Computed values

Compound & Space group & Case & Theory & Mean Rh 3d5/2 binding energy with a core hole [eV] & Range of the Rh 3d5/2 binding energies over the sites [eV] \\
\hline
CaRh & Pm-3m & element: Rh & r2SCAN, with a core hole & 305.75 & 0.00 \\
ThRhP & P63/mmc & element: Rh & r2SCAN, with a core hole & 307.23 & 0.00 \\